Simulation summary

[r2SCAN ΔSCF on r2SCAN+rVV10 geometries] adsorbate-free β-Ga2O3(010), Cl atom (in ClMoO2; bonded to Mo, and to Ga of the surface) of the adsorbed product of the step MoO2Cl2 → MoO2Cl* + Cl*, coverage 0.73 per nm² (remark: not checked against measurements; the surface is metastable, as it has a lower form; the product may have lower forms): ΔBE(Cl 2p3/2) vs. Cl bonded to Mo in MoO2Cl2(g) = -1.44 eV, initial-state term of ΔEB(Cl 2p3/2) relative to Cl attached to Mo in MoO2Cl2 gas = -0.22 eV, final-state component ΔE_final of the Cl 2p3/2 shift from Cl bonded to Mo in MoO2Cl2 gas = -1.22 eV
[r2SCAN+rVV10//rev-vdW-DF2] dissociation step *CCCCC → *CCCC + *C on the Si-terminated (110) facet of Mo3Si (remark: the same calculation in rev-vdW-DF2 missed its lab check; the barrier may be far too high, as the path may not begin at the reactant's lowest pose): activation energy from the adsorbed reactant = 1.58 eV
[PBE0-D3(BJ)//ωB97X-D3(BJ)] gas-phase dissociative electron attachment e⁻ + SiH3(nBu) → SiH2(nBu)⁻ + H (remark: not checked against measurements): thermodynamic threshold energy at 0 K = 2.59 eV
[ωB97X-D3(BJ)] gaseous CH2CN⁺, singlet, cation of: cyanomethyl radical: net Hirshfeld charge on the CH2 fragment = 0.70 e, Hirshfeld atomic charge of the C with no bonds to H = 0.19 e, q_Hirshfeld(N) = 0.10 e
[r2SCAN+rVV10] m-HfO2 (100) slab in vacuum (P21/c, 6 cation layers), bare (remark: not checked against measurements; the k-mesh can miss a band edge): electron affinity E_vac − EC (bulk EC, avg. of both faces) = 3.38 eV
[DD-PBE0 on r2SCAN+rVV10 geometries] perovskite BaZrO3, (001) film at +1% biaxial strain, space group Fmmm (remark: not checked against measurements; its symmetry isn't settled): calculated E_gap = 4.98 eV
[ωB97M-V//ωB97X-D3(BJ)] Fe(CO)⁺ formation from gas-phase FeI(CO) (e⁻ + FeI(CO) → Fe(CO)⁺ + I + 2e⁻) (remark: not checked against measurements; unsure, as CCSD(T) disagrees): thermodynamic threshold energy at 0 K = 10.03 eV
[HISS] hexagonal La2O3, vacancy on the lanthanum sublattice, net spin 1 μB at charge -2 and 0 μB at charge -3 (remark: one charge is never the lowest (negative U); from an extrapolated curve; such values missed their lab check): Franck–Condon shift dFC in charge state -2, from the geometry of charge state -3 = 1.21 eV, Huang–Rhys factor S for relaxation in charge state -2 from the geometry of charge state -3 = 46
[transition-state theory on rev-vdW-DF2//r2SCAN+rVV10] Cu(111) (clean surface), reaction SiMe3(NHSiMe3) → SiMe3* + NHSiMe3* (SiMe3(NHSiMe3) = hexamethyldisilazane), 0.88 nm² cell, gas at 10 Pa (remark: this method missed its lab check on sticking probabilities; crowded by its periodic images; with estimated vibrations): decadic logarithm of the rate coefficient in s⁻¹ for reaction out of the adsorbed state at 250 °C = -6.1
[CCSD(T)//ωB97X-D3(BJ)] the gas-phase dissociative ionization e⁻ + CuCl(PH3) → Cu(PH3) + Cl⁺ + 2 e⁻ (remark: not checked against measurements): thermodynamic threshold energy at 0 K = 18.01 eV
[r²SCAN] ordered Hf0.5Zr0.5O2 (Pc), interstitial beryllium atom, an ordered alloy, in the lowest form on its migration path (remark: a rival form or path lies close; not checked against measurements): P_min (q = +2, EF at VBM), lowest principal value of the elastic dipole tensor Pij (P > 0 for expansion) = -4.2 eV, second-largest principal value of the elastic dipole tensor Pij at q = +2 with the Fermi level at the valence band edge (positive sign for expansion) = 5.1 eV, elastic dipole tensor, max. principal value (q = +2, EF at VBM, > 0 for expansion) = 14.8 eV
[HSE06 on r2SCAN geometries] low-density a-InGaZnO4 model with ρ = 5.53 g·cm⁻³, In atom (bonded to 6 O at 2.10 to 2.40 Å), defect-free, quenched sample 3 (remark: such values missed their lab check, which had only other elements; a learned potential made the glass): ¹¹⁵In C_Q = 189 MHz
[scalar-relativistic Hartree-Fock] Ar + Y system (two neutral atoms in free space), lowest electronic state found, spin-unrestricted (remark: unlike r2SCAN's): number of unpaired electrons (nα − nβ) at r = 0.25 Å = 3, number of unpaired electrons (nα − nβ) at r = 0.3 Å = 3, number of unpaired electrons (nα − nβ) at r = 0.35 Å = 3, number of unpaired electrons (nα − nβ) at r = 0.9 Å = 5, number of unpaired electrons (nα − nβ) at r = 1.1 Å = 5
[transition-state theory on optB88-vdW//r2SCAN+rVV10] amorphous SiO2 with 4.1 OH per nm², carrying the product of O-H* + RuCp2 → O-Ru(C5H5)* + CpH, reaction Ru(C5H5)* + H2 → RuH* + CpH, 1.45 nm² cell, gas at 10 Pa (remark: not checked against measurements; a lower path may exist; a structure isn't fully relaxed; one patch of a glass that a learned potential made; the precursor's own reaction is doubtful; the product can fall back, so it assumes a further step that takes 1 s; the slab has a lower form): lg(r_net / s⁻¹) per site, competing pathways excluded, T = 150 °C = -13.9, lg(r_net / s⁻¹) per site, competing pathways excluded, T = 250 °C = -13.4, lg(r_net / s⁻¹) per site, competing pathways excluded, T = 350 °C = -13.1, lg(r_net / s⁻¹) per site, competing pathways excluded, T = 450 °C = -12.8
[optB88-vdW//r2SCAN+rVV10] TiN (100), bare, reaction Mo(cht)(CO)3 → C10H7MoO3* + H* (by C-H scission, on the surface's metal atoms; Mo(cht)(CO)3 = tricarbonyl(cycloheptatriene)molybdenum) at a full inhibitor layer of butanal (bound by butanal → C4H7O* + ½ H2; 5.6 per nm²), 1.78 nm² cell (remark: not checked against measurements; a higher saddle may lie on the way; its electronic state is in doubt): activation barrier from the adsorbed state = 3.97 eV
[r2SCAN+rVV10] Sc-doped layered hexagonal AlN (33.3% of cation sites, layers held flat), stress-free, one quasi-random Al32Sc16N48 cell: unit-cell volume per cation site = 21.79 Å³, axial ratio = 1.249
[r²SCAN] B-Ta2O5, nitrogen atom occupying an oxygen lattice site, on the 8f site with 2 Ta neighbours at a mean 1.92 Å (remark: this charge state isn't settled): QTAIM charge of the N atom with the defect in the +5 charge state = 0.53 e, QTAIM charge of the N atom with the defect in the +2 charge state = -0.45 e, QTAIM charge of the N atom with the defect in the -1 charge state = -1.35 e
[harmonic transition-state theory on rev-vdW-DF2] the reaction MoH2* + H* → MoH* + H2* on Si-terminated hexagonal MoSi2(10-11) (remark: this method missed its lab check on barriers; the saddle is only one stage's, and another may be higher; DFT didn't follow the whole path): log10 of the site-normalized backward rate constant in s⁻¹ at unit coverages, 300 °C = 10.1
[r²SCAN] Sc-doped wurtzite GaN with Sc on 50% of cation sites, (0001) film at +2% biaxial strain, one quasi-random Ga24Sc24N48 cell (remark: not checked against measurements): static dielectric constant perpendicular to c at fixed strain = 11.66, εzz (static, z ∥ c) at constant strain = 18.67
[ωB97M-V//ωB97X-D3(BJ)] gaseous GeMe3(NSi2H6), name: (disilylamino)trimethylgermane: nitrogen 2p content of the orbital vacated by vertical electron removal = 62 %, hydrogen 1s content of the orbital vacated by vertical electron removal = 21 %, carbon 2p content of the orbital vacated by vertical electron removal = 12 %, root-mean-square radius of the orbital emptied on vertical ionisation = 2.0 Å
[scalar-relativistic r2SCAN] Cd + Ta system (two neutral atoms in free space), lowest electronic state found, spin-unrestricted: ⟨S²⟩(R = 0.4 Å) = 1.78, ⟨S²⟩(R = 0.45 Å) = 3.76, ⟨S²⟩(R = 0.5 Å) = 3.76, ⟨S²⟩(R = 0.6 Å) = 8.76, ⟨S²⟩(R = 0.7 Å) = 3.77, ⟨S²⟩(R = 0.8 Å) = 3.77
[HSE] As dangling bond (backed by one As, one Ga and one In) with added Cl near the interface of Al2O3 on As-terminated In0.5Ga0.5As(001), 0.9 Å into the In0.5Ga0.5As from interface 1, the upper As-terminated (001) face of In0.5Ga0.5As against Al2O3 (remark: one site in one model; one charge is only metastable; a lower structure may be missing; the passivant doesn't stay bonded at the defect; the defect moves or rebonds away from this site; a nearby site is lower; a lower state of another sort isn't counted; this method missed its lab check): thermodynamic charge-state transition energy (0/-1) from the valence band top of In0.5Ga0.5As = -0.15 eV
[ωB97M-V//ωB97X-D3(BJ)] TeI⁺ formation from gas-phase TeI2 (e⁻ + TeI2 → TeI⁺ + I + 2e⁻) (remark: not checked against measurements): thermodynamic threshold energy at 0 K = 9.87 eV
[r2SCAN+rVV10//rev-vdW-DF2] adlayer of RuCp on Ru/Si-terminated CsCl-type RuSi(110), 0.97 nm² cell (remark: not checked against measurements; lies above a mixture of thinner and denser layers in rev-vdW-DF2; may be too high, as it was run without spin): E_f per adsorbate at 2.1 nm⁻² (average, referenced to Ru(s), CH4(g) and H2(g)) = 6.00 eV